{"compound": "Zr6CN5", "space_group": "P-3m1", "method": "DFT-LDA", "calculated band gap [eV]": 0.00}
{"compound": "In8NP7", "space_group": "P-4m2", "method": "HSE06 hybrid DFT", "calculated band gap [eV]": 0.71}
{"compound": "TaCo2Al", "space_group": "Fm-3m", "system": "-0.75% biaxial strain in the (001) plane", "method": "M06-SX", "calculated band gap [eV]": 0.00}
{"compound": "α-rhombohedral boron", "system": "at 5 GPa", "method": "HSE06 hybrid DFT", "calculated band gap [eV]": 2.03, "lab value": "B (phase not stated) at ambient pressure: band gap 1.55 eV (298 K)"}
{"compound": "Sr4PbS5", "space_group": "I4/m", "method": "r2SCAN meta-GGA", "calculated band gap [eV]": 2.74}
{"compound": "PdCo2FeN", "space_group": "P4/mmm", "method": "HSE12s", "calculated band gap [eV]": 0.00}
{"compound": "AlGaSc2N4", "space_group": "P2/m", "system": "-1% [100] uniaxial strain", "method": "GW (G0W0 from r2SCAN)", "calculated band gap [eV]": 2.30}
{"compound": "TiZrTe4", "space_group": "P2/m", "system": "+2.4% equibiaxial strain in (100)", "method": "DFT-LDA", "calculated band gap [eV]": 0.00}
{"compound": "Cu3Ir4", "space_group": "R3", "method": "optB86b-vdW", "calculated band gap [eV]": 0.00}
{"compound": "InCuLaSr", "space_group": "F-43m", "system": "lattice parameters set to SrLaAuIn values", "method": "HSE12s", "calculated band gap [eV]": 0.00}
{"compound": "Co2NiAl", "space_group": "P4/mmm", "system": "at 3 GPa", "method": "BEEF-vdW", "calculated band gap [eV]": 0.00}
{"compound": "Co4NbSc", "space_group": "F-43m", "method": "PBEsol+SOC", "calculated band gap [eV]": 0.00}